Within GGA-PBEsol, a neutral oxygen interstitial in TaNbMoP3 (#156) (in-plane strain: +1% biaxial, plane: (0001), cell size: 24 atoms, μi = μi(pure element)) is found to have a formation energy of 0.79 eV. Within r2SCAN+D3(BJ), the (11-20) surface of GaAl2PAs2 (#156) (5.9 Å slab) is found to have an electron affinity of 5.02 eV.